{"compound": "triclinic double perovskite strontium magnesium molybdate", "system": "P dopant on an O site (P_O) (site 1 of 3), 1 in 18", "method": "HSE06", "calculated ε(lowest unoccupied) − ε(highest occupied) [eV]": 1.267, "net spin magnetic moment per cell [μ_B]": 1, "highest spin moment of any atom [μ_B]": 0.361}
{"compound": "trigonal KMgSbCl6", "space_group": "P312, #149", "method": "ωB97X", "volume per atom [Å3/atom]": 29.3}
{"compound": "(10-10) hexagonal YScIr surface", "space_group": "P-62m, #189", "system": "18.3 Å film", "method": "vdW-DF-C09", "remark": "doubtful: it includes the strain energy of another functional's geometry", "surface energy γ [J/m2]": 1.62}
{"compound": "orthorhombic BeHg3Te4", "space_group": "Amm2, #38", "method": "mBEEF", "volume per atom [Å3/atom]": 31.4}
{"compound": "rhombohedral RaGa2Br6", "space_group": "R3, #146", "system": "free-standing 2D crystal, 1 layer", "method": "rVV10", "calculated direct band gap [eV]": 3.150}
{"compound": "Mg2Hf2Pt3", "space_group": "R-3m", "system": "(10-11) surface, 3.9 Å film", "method": "HSE06", "remark": "doubtful", "work function φ [eV]": 3.06}
{"compound": "monoclinic Ca2CrPO7", "space_group": "Cm, #8", "system": "neutral F in an interstitial position (F_i), 33-atom cell", "method": "HLE17", "net spin magnetic moment per cell [μ_B]": 2, "highest spin moment of any atom [μ_B]": 1.054}
{"compound": "MnPd7", "space_group": "Fm-3m", "system": "neutral Pd vacancy (next to 12 Pd), 32-atom cell", "method": "PBEsol", "remark": "not the ground state", "D(E) averaged from about 0.4 eV below to about 0.4 eV above E_F [states/eV per atom]": 1.233, "degree of spin polarisation around E_F [%]": 1.13, "highest spin moment of any atom [μ_B]": 4.112}